Cs8Ga11 (No. 167) was studied in DFT-r2SCAN, where its mean Bader effective charge QB of Cs equals 0.65 e and its mean Bader effective charge QB of Ga equals -0.45 e.
C30H28Cu2N6O12 (No. 2) was studied in r²SCAN+rVV10, where its mean Bader effective charge QB of N equals -1.27 e, its mean Bader effective charge QB of H equals 0.25 e, its mean Bader effective charge QB of Cu equals 1.18 e, its mean Bader effective charge QB of C equals 0.44 e and its mean Bader effective charge QB of O equals -1.25 e.
Within DFT-r2SCAN, Li2YReN4 (C2) is found to have a mean Bader effective charge QB of Li of 0.89 e, a mean Bader effective charge QB of Y of 2.06 e, a mean Bader effective charge QB of Re of 2.30 e and a mean Bader effective charge QB of N of -1.53 e.
Within DFT-r2SCAN, Mg6Sn2N (No. 225) is found to have a mean Bader effective charge QB of Mg of 1.49 e, a mean Bader effective charge QB of Sn of -3.17 e and a mean Bader effective charge QB of N of -2.57 e.
Ba(VO)2(PO4)2 (No. 14) was studied in r²SCAN+U, where its mean Bader effective charge QB of Ba equals 1.72 e, its mean Bader effective charge QB of V equals 2.19 e, its mean Bader effective charge QB of P equals 3.88 e and its mean Bader effective charge QB of O equals -1.39 e.
Mn2FeGa (Fm-3m) was studied in DFT-r2SCAN, where its mean Bader effective charge QB of Mn equals 0.30 e, its mean Bader effective charge QB of Fe equals -0.21 e and its mean Bader effective charge QB of Ga equals -0.39 e.
Within DFT-r2SCAN, La3Rh2Cu2Si4 (No. 71) is found to have a mean Bader effective charge QB of La of 1.51 e, a mean Bader effective charge QB of Rh of -0.94 e, a mean Bader effective charge QB of Cu of -0.60 e and a mean Bader effective charge QB of Si of -0.36 e.
NbV2Ir (Ama2) was studied in DFT-r2SCAN, where its mean Bader effective charge QB of Nb equals 0.75 e, its mean Bader effective charge QB of V equals 0.80 e and its mean Bader effective charge QB of Ir equals -2.35 e.
V5Ga4 (No. 193) was studied in DFT-r2SCAN, where its mean Bader effective charge QB of V equals 0.72 e and its mean Bader effective charge QB of Ga equals -0.90 e.
In3Bi (I4/mmm) was studied in r²SCAN+rVV10, where its mean Bader effective charge QB of In equals 0.09 e and its mean Bader effective charge QB of Bi equals -0.27 e.
Fe2IrPd (No. 123) was studied in DFT-r2SCAN, where its mean Bader effective charge QB of Fe equals 0.72 e, its mean Bader effective charge QB of Ir equals -0.83 e and its mean Bader effective charge QB of Pd equals -0.60 e.
Rb2U2O7 (No. 14) was studied in DFT-r2SCAN, where its mean Bader effective charge QB of Rb equals 0.88 e, its mean Bader effective charge QB of U equals 3.01 e and its mean Bader effective charge QB of O equals -1.11 e.
Within DFT-r2SCAN, Zr4SnSb7 (No. 6) is found to have a mean Bader effective charge QB of Zr of 1.45 e, a mean Bader effective charge QB of Sn of -0.33 e and a mean Bader effective charge QB of Sb of -0.78 e.
USi3 (No. 221) was studied in DFT-r2SCAN, where its mean Bader effective charge QB of U equals 1.16 e and its mean Bader effective charge QB of Si equals -0.39 e.
KGe2SbBr8 (No. 2) was studied in r²SCAN+rVV10, where its mean Bader effective charge QB of K equals 0.84 e, its mean Bader effective charge QB of Ge equals 1.02 e, its mean Bader effective charge QB of Sb equals 1.43 e and its mean Bader effective charge QB of Br equals -0.54 e.
KCaCrF6 (No. 163) was studied in r²SCAN+U, where its mean Bader effective charge QB of K equals 0.92 e, its mean Bader effective charge QB of Ca equals 1.69 e, its mean Bader effective charge QB of Cr equals 2.05 e and its mean Bader effective charge QB of F equals -0.78 e.